DFT results

When the (010) surface of ordered Mg0.5Cd0.5O (space group Pmmn) (6.7 Å slab) is calculated with MS0 (remark: doubtful: it includes the strain energy of another functional's geometry), the surface energy is 0.7 J/m².

We ran hybrid DFT (HSE06) on Ru4BeSn7 (space group Cm) (middle pair) and found that its density of states within about 0.4 eV of the Fermi level is 0.417 states/eV per atom.